{"compound": "amorphous HfO2 with 6.7 F per nm²", "system": "MoCl5 adsorbed on a full inhibitor layer of (dimethylamino)trimethylsilane (bound by SiMe3(NMe2) + F* → C2H6N* + SiC3H9F; 2.5 per nm²), less one molecule per cell,, 1.19 nm² cell", "method": "optB88-vdW//r²SCAN+rVV10", "remark": "not checked against measurements; one patch of a glass that a learned potential made; the slab has a lower form", "adsorption energy for molecular (undissociated) adsorption, negative if favourable [eV]": -1.54}
{"compound": "amorphous Al2O3 with 7.2 × 10¹⁴ F atoms/cm²", "system": "HfCl4 adsorbed on a full inhibitor layer of (dimethylamino)trimethylsilane (bound by SiMe3(NMe2) → SiMe3(NMe2)*; 0.9 per nm²), slab cell with a surface area of 1.11 nm²", "method": "optB88-vdW//r²SCAN+rVV10", "remark": "not checked against measurements; includes a rearrangement of the surface; one patch of a glass that a learned potential made; the slab has a lower form", "adsorption energy for molecular (undissociated) adsorption, negative if favourable [eV]": -1.41}
{"compound": "dimerized (100) face of Si0.5Ge0.5 (2×1 reconstruction, every dimer atom singly H-terminated)", "system": "Si3H8 adsorbed, slab cell with a surface area of 1.22 nm²", "method": "r²SCAN+rVV10", "remark": "not checked against measurements; one random arrangement of the alloy", "adsorption energy for molecular (undissociated) adsorption, negative if favourable [eV]": -0.45}
{"compound": "clean ruthenium (0001) surface", "system": "TiI4 adsorbed on a full inhibitor layer of butanethiol (bound by BuSH → C4H9S* + ½ H2; 5.7 per nm²), slab cell with a surface area of 1.57 nm²", "method": "optB88-vdW//r²SCAN+rVV10", "remark": "not checked against measurements", "adsorption energy for molecular (undissociated) adsorption, negative if favourable [eV]": -0.90}
{"compound": "clean molybdenum (110) surface", "system": "MoCl5 adsorbed on a full inhibitor layer of 1-hexene (bound by BuCHCH2 → BuCHCH2*; 3.3 per nm²), less one molecule per cell,, slab cell with a surface area of 1.54 nm²", "method": "optB88-vdW//r²SCAN+rVV10", "remark": "not checked against measurements; the inhibitors move aside, over an unknown barrier", "adsorption energy for molecular (undissociated) adsorption, negative if favourable [eV]": -6.00}
{"compound": "TiN(111) terminated by a full O overlayer where the next N plane would sit, with one H per three O", "system": "H2 adsorbed on a full inhibitor layer of trimethoxy(propyl)silane (bound by Si(nPr)(OMe)3 + H* → SiC5H13O2* + CH4O; 1.8 per nm²), slab cell with a surface area of 1.62 nm²", "method": "optB88-vdW//r²SCAN+rVV10", "remark": "r2SCAN+rVV10 missed its lab check on layers' densities and losses", "adsorption energy for molecular (undissociated) adsorption, negative if favourable [eV]": -0.15}
{"compound": "a-Si3N4 slab terminated by NH2 (4.3 nm⁻²) and NH (4.3 nm⁻²)", "system": "bis(ethylcyclopentadienyl)ruthenium adsorbed on a full inhibitor layer of phenol (bound by phenol → C6H5O* + H*; 1.7 per nm²), slab cell with a surface area of 1.16 nm²", "method": "ωB97M-V//r²SCAN+rVV10", "remark": "not checked against measurements; one patch of a glass that a learned potential made; the slab has a lower form", "adsorption energy for molecular (undissociated) adsorption, negative if favourable [eV]": -1.21}
{"compound": "clean copper (100) surface", "system": "tetrakis(dimethylamido)hafnium adsorbed on a full inhibitor layer of aniline (bound by aniline → C6H6N* + ½ H2; 3.9 per nm²), slab cell with a surface area of 1.01 nm²", "method": "r²SCAN+rVV10", "remark": "not checked against measurements", "adsorption energy for molecular (undissociated) adsorption, negative if favourable [eV]": -0.80}
{"compound": "bare Rh(111)", "system": "MoO2Cl2 adsorbed on a full inhibitor layer of (dimethylamino)trimethylsilane (bound by SiMe3(NMe2) → SiC5H14N* + ½ H2; 2.0 per nm²), less one molecule per cell,, 0.99 nm² cell", "method": "rev-vdW-DF2//r²SCAN+rVV10", "remark": "not checked against measurements; its electronic state is in doubt; r2SCAN+rVV10's magnetism here may be an artefact", "adsorption energy for molecular (undissociated) adsorption, negative if favourable [eV]": -2.31}
{"compound": "clean platinum (111) surface", "system": "bis(acetylacetonato)dioxomolybdenum adsorbed, slab cell with a surface area of 1.67 nm²", "method": "rev-vdW-DF2//r²SCAN+rVV10", "remark": "this method missed its lab check on desorption; its electronic state is in doubt", "adsorption energy for molecular (undissociated) adsorption, negative if favourable [eV]": -1.75}
{"compound": "clean tungsten (110) surface", "system": "MoCl5 adsorbed on a full inhibitor layer of 1,2-ethanedithiol (bound by ethanedithiol → C2H5S2* + ½ H2; 3.4 per nm²), less one molecule per cell,, slab cell with a surface area of 1.48 nm²", "method": "optB88-vdW//r²SCAN+rVV10", "remark": "not checked against measurements; the inhibitors move aside, over an unknown barrier", "adsorption energy for molecular (undissociated) adsorption, negative if favourable [eV]": -5.19}
{"compound": "Si(100)-(2×1), with one H on each dimer atom, carrying the product of Si-H* + MoO2Cl2 → Si-MoO2Cl* + HCl (with one of its O inserted into a bond of the surface)", "system": "H2 adsorbed, 1.18 nm² cell", "method": "rev-vdW-DF2//r²SCAN+rVV10", "remark": "not checked against measurements; a structure isn't fully relaxed; the precursor's own reaction is doubtful", "adsorption energy for molecular (undissociated) adsorption, negative if favourable [eV]": -0.17}
{"compound": "bare tetragonal W2N(001), β-Mo2N-type", "system": "Mo(CO)6 adsorbed, slab cell with a surface area of 1.46 nm²", "method": "rev-vdW-DF2//r²SCAN+rVV10", "remark": "not checked against measurements; a lower, reacted state exists; its electronic state is in doubt; the slab has a lower form", "adsorption energy for molecular (undissociated) adsorption, negative if favourable [eV]": -3.68}
{"compound": "amorphous WO3, OH coverage 4.1 nm⁻² (native WOx model)", "system": "HfCl4 adsorbed on a full inhibitor layer of 3-hexyne (bound by hexyne + H* → C6H11*; 2.7 per nm²), less one molecule per cell,, slab cell with a surface area of 1.46 nm²", "method": "optB88-vdW//r²SCAN+rVV10", "remark": "not checked against measurements; one patch of a glass that a learned potential made; the adsorbed precursor has a lower state, perhaps behind a barrier", "adsorption energy for molecular (undissociated) adsorption, negative if favourable [eV]": -1.08}
{"compound": "SiO2(101) (α-cristobalite, 4.9 single SiOH/nm²)", "system": "MoCl5 adsorbed on a full inhibitor layer of (dimethylamino)trimethylsilane (bound by SiMe3(NMe2) + H* → SiC3H9* + C2H7N; 2.5 per nm²), slab cell with a surface area of 1.63 nm²", "method": "rev-vdW-DF2//r²SCAN+rVV10", "remark": "not checked against measurements", "adsorption energy for molecular (undissociated) adsorption, negative if favourable [eV]": -0.42}
{"compound": "wurtzite CoO(0001) with 5.7 bridging OH per nm² (a model of native cobalt oxide)", "system": "MoO2Cl2 adsorbed on a full inhibitor layer of butylphosphonic acid (bound by BuPO3H2 → PC4H10O3* + H*; 2.8 per nm²), slab cell with a surface area of 1.40 nm²", "method": "r²SCAN+rVV10", "remark": "not checked against measurements; includes a rearrangement of the surface", "adsorption energy for molecular (undissociated) adsorption, negative if favourable [eV]": -1.14}
{"compound": "NiSi(010) without adsorbates, in the Pnma convention that takes b as the shortest axis", "system": "MoO2Cl2 adsorbed, slab cell with a surface area of 1.13 nm²", "method": "r²SCAN+rVV10", "remark": "not checked against measurements; a structure isn't fully relaxed; includes a rearrangement of the surface; the adsorbed molecule has a nearly broken bond; the slab has a lower form", "adsorption energy for molecular (undissociated) adsorption, negative if favourable [eV]": -3.98}
{"compound": "clean iridium (111) surface", "system": "tricarbonyl(trimethylenemethane)ruthenium adsorbed on a full inhibitor layer of aniline (bound by aniline → aniline*; 1.3 per nm²), less one molecule per cell,, slab cell with a surface area of 1.59 nm²", "method": "r²SCAN+rVV10", "remark": "not checked against measurements", "adsorption energy for molecular (undissociated) adsorption, negative if favourable [eV]": -3.40}
{"compound": "ZnO(0001) (wurtzite, hydroxylated, bridging OH 5.6/nm²)", "system": "HfCl4 adsorbed on a full inhibitor layer of aniline (bound by aniline + OH* → C6H6N* + H2O; 4.9 per nm²), slab cell with a surface area of 1.44 nm²", "method": "optB88-vdW//r²SCAN+rVV10", "remark": "not checked against measurements; the polar slab has an unscreened field", "adsorption energy for molecular (undissociated) adsorption, negative if favourable [eV]": -0.55}
{"compound": "amorphous MoO3 with 4.1 OH per nm² (a model of molybdenum's native oxide), carrying the product of O-H* + Mo(NtBu)2(NMe2)2 → O-Mo(NtBu)2(NMe2)* + HNMe2", "system": "H2 adsorbed, slab cell with a surface area of 1.46 nm²", "method": "optB88-vdW//r²SCAN+rVV10", "remark": "not checked against measurements; one patch of a glass that a learned potential made", "adsorption energy for molecular (undissociated) adsorption, negative if favourable [eV]": -0.14}
{"compound": "bare c-TaN(100) (distorted)", "system": "dichlorobis(cyclopentadienyl)hafnium adsorbed, slab cell with a surface area of 1.54 nm²", "method": "rev-vdW-DF2//r²SCAN+rVV10", "remark": "not checked against measurements; a structure isn't fully relaxed; its electronic state is in doubt; the ideal slab's distortion is peculiar to this cell", "adsorption energy for molecular (undissociated) adsorption, negative if favourable [eV]": -2.21}
{"compound": "H-terminated Co(0001) with one H atom in every fcc hollow", "system": "tricarbonyl(trimethylenemethane)ruthenium adsorbed, slab cell with a surface area of 0.84 nm²", "method": "r²SCAN+rVV10", "remark": "not checked against measurements", "adsorption energy for molecular (undissociated) adsorption, negative if favourable [eV]": -0.51}
{"compound": "disordered RuO2 on Ru(0001) with an OH density of 3.8 nm⁻² (ruthenium native-oxide model)", "system": "H2O adsorbed on a full inhibitor layer of aniline (bound by aniline + OH* → C6H6N* + H2O; 3.8 per nm²), slab cell with a surface area of 1.57 nm²", "method": "optB88-vdW//r²SCAN+rVV10", "remark": "r2SCAN+rVV10 missed its lab check on layers' densities and losses; its electronic state is in doubt; one patch of a glass that a learned potential made", "adsorption energy for molecular (undissociated) adsorption, negative if favourable [eV]": -1.08}